HSE06 run on rhombohedral antimony telluroiodide [R3m] finished: computed minimum direct band gap = 1.26 eV
HSE06 run on Zn6SiO8 [P-42m] finished: computed minimum direct band gap = 3.35 eV, volumetric mass density = 5.02 g/cm³, E_hull (compound itself excluded from the hull) = 37 meV per atom